monoclinic wolframite-type cupric tungstate, (010)-plane biaxial strain: +1% by LDA (remark: not the ground state) → calculated bandgap 0.0 eV [lab value: unstrained CuWO4 (P-1): band gap = 2.25 eV]
CaSe$_{2}$Sn (R-3m, no. 166) by LDA → effective mass of electrons 0.19 mₑ
ordered In$_{0.25}$Ga$_{0.5}$Al$_{0.25}$Sb (Amm2, no. 38), (100)-plane biaxial strain: -2% by r2SCAN → E$_{strain}$ 8.422 meV atom⁻¹, average in-plane normal stress (+ tensile, − compressive) -2.239 GPa
Ga$_{2}$N$_{3}$ScZr$_{6}$ (C2/m, no. 12) by r2SCAN → calculated bandgap 0.0 eV
8H-carborundum by r2SCAN → cell length a 3.078 Å, c lattice constant 20.13 Å, density 3.224 g cm⁻³, ⟨d$_{NN}$⟩ 1.885 Å, minimum first-shell distance around C 1.884 Å, longest C bond length in the first coordination shell 1.893 Å [lab value: a = 3.079, c = 20.147 Å (8H1 (ccch stacking)); SiC (phase not stated): density = 3.17 g/cm³ (298 K, synthetic)]
Ca2Zn2O2SeTe (P3m1) by WC (remark: doubtful: it includes the strain energy of another functional's geometry) → ΔE$_{f}$ -1.7 eV atom⁻¹
CCs$_{2}$N$_{2}$ (C2/m, no. 12) by mBJ (remark: doubtful) → hole eff. mass (directional harmonic avg.) 2.268 mₑ
As$_{4}$Ca$_{3}$Cd$_{2}$Cu$_{2}$ (P-3m1, no. 164) by r2SCAN → density 5.376 g cm⁻³, ⟨d$_{NN}$⟩ 2.692 Å, cell length a 4.262 Å, c lattice constant 15.15 Å, average Cd-site bond length (7 nearest neighbors) 2.883 Å
LuZnAl (Imma), on the lattice of LaZnAl by r2SCAN → intraband plasma frequency ω$_{p}$ (isotropic average) 5.223 eV, product of resistivity and electron mean free path, averaged over directions 12.16 10⁻¹⁶ Ω m²
C$_{3}$Ti$_{2}$WZr$_{3}$ (P3m1, no. 156) by PBEsol → lowest q = 0 optical phonon frequency ν$_{opt}$ (minus sign if imaginary) -26.53 cm⁻¹
NaCdBi (F-43m) by PBEsol → mean atomic volume 29 Å³/atom
MoRh$_{3}$Zn$_{2}$ (P4/mmm, no. 123) by LAK (remark: doubtful: it includes the strain energy of another functional's geometry) → ΔE$_{f}$ -0.3 eV atom⁻¹
Cu$_{4}$InLi (F-43m, no. 216) by HSE06 → lowest q = 0 optical phonon frequency ν$_{opt}$ (minus sign if imaginary) 74.24 cm⁻¹
AgAsCuO$_{4}$ (I-4, no. 82) by PBEsol → bulk modulus B 66 GPa
ordered PbS$_{0.5}$Se$_{0.25}$Te$_{0.25}$ (P4mm, no. 99), +1.5% uniaxial deformation along [100] by HSE06 → calculated direct gap E$_{g}$,dir 0.881 eV, E$_{strain}$ 1.142 meV atom⁻¹, σ$_{uniaxial}$ (tensile > 0) 0.825 GPa
CHf$_{5}$N$_{4}$ (I4/m, no. 87), at a pressure of 6 GPa by r2SCAN → D(E) averaged from about 0.2 eV below to about 0.2 eV above E$_{F}$ 0.254 states/eV per atom
Hf$_{2}$RhZr$_{3}$ (R-3m, no. 166) by SevenNet-l3i5 (machine-learned potential) → mean atomic volume 22 Å³/atom
Ga$_{2}$MgS$_{3}$Se (P1, no. 1) by HSE06 → lowest q = 0 optical phonon frequency ν$_{opt}$ (minus sign if imaginary) 98.10 cm⁻¹
vacancy-ordered double perovskite cesium hexaiodotellurate(IV) by r2SCAN → ΔE$_{f}$ -1.1 eV atom⁻¹
BaOTeZn (P6$_{3}$mc, no. 186) by PBEsol (remark: without LO-TO splitting) → top zone-centre optical mode 557 cm⁻¹
Ir$_{2}$Ti (Cmmm, no. 65) by LDA → D(E) averaged from about 0.2 eV below to about 0.2 eV above E$_{F}$ 0.588 states/eV per atom
Li$_{3}$Zn (Pm-3m, no. 221) by r2SCAN → mean atomic volume 17 Å³/atom
α-BaZrP2O8 (C2/m) by r2SCAN (remark: without LO-TO splitting) → top zone-centre optical mode 1192 cm⁻¹
AlFeLa$_{2}$O$_{6}$ (I4/m, no. 87), (001)-plane biaxial strain: +3% by HISS (remark: not the ground state) → calculated bandgap 4.4 eV
ordered CsLiMg$_{0.5}$Zn$_{0.5}$S$_{2}$ (C222, no. 21) by PBEsol → effective mass of electrons 0.28 mₑ
Nb$_{3}$Ta$_{4}$Ti (P4/mmm, no. 123) by vdW-DF3-opt2 → ΔE$_{f}$ 0.0 eV atom⁻¹
CrB3 (R-3m) by HSE06 → calculated bandgap 0.0 eV
AlBHfTi$_{2}$ (P4/mmm, no. 123) by PET-OMat-S (machine-learned potential) → mean atomic volume 17 Å³/atom
Cs2TaOI4Br (I4mm) by r²SCAN+D3(BJ)-ATM → orientationally averaged electronic relative permittivity ε$_{r}$,∞ 3.716, static refractive index n(0) averaged over directions 1.928
In$_{4}$IrLa$_{2}$Pd (Amm2, no. 38) by PET-OMAD-S (machine-learned potential) → ΔE$_{f}$ -0.7 eV atom⁻¹
Ge$_{2}$In (C2/m, no. 12) by HISS (remark: doubtful) → D(E) averaged from about 0.2 eV below to about 0.2 eV above E$_{F}$ 0.380 states/eV per atom, mean Fermi velocity ⟨v$_{F}$⟩ 13.31 10⁵ m/s
Rb2AcYTe4 (P2/m) by HSE06 → calculated direct gap E$_{g}$,dir 2.296 eV